Calculated properties

| Crystal | Symmetry | Theory | Result |
|---|---|---|---|
| TaNi₂Al₅ | I4/mmm, no. 139 | MACE-MPA-0 (machine-learned potential) | G_VRH 82.71 GPa; E_VRH 209.6 GPa; elastic tensor component C11 234.8 GPa; elastic tensor component C12 89.70 GPa; elastic tensor component C13 113.6 GPa; elastic tensor component C33 250.2 GPa |
| B4As3N | P-43m | r2SCAN | G_VRH 156.7 GPa; E_VRH 359.3 GPa; elastic tensor component C11 344.7 GPa; elastic tensor component C12 81.47 GPa; elastic tensor component C44 176.1 GPa |
| Fe₃CoMn₂ | C2/m, no. 12 | SevenNet-0 (machine-learned potential) | G_VRH 74.73 GPa; E_VRH 198.4 GPa; Poisson's ratio ν_H in the Hill approximation 0.328; longitudinal acoustic velocity (polycrystalline average) 5.778 km/s; transverse wave speed c_T in a polycrystalline solid 2.926 km/s; θ_D from the mean sound velocity 443.6 K |
| CaLa2CoO6 | R-3 | MACE-MPA-0 (machine-learned potential) | G_VRH 30.49 GPa; E_VRH 83.78 GPa; elastic tensor component C11 173.2 GPa; elastic tensor component C12 89.10 GPa; elastic tensor component C13 72.01 GPa; elastic tensor component C33 183.7 GPa |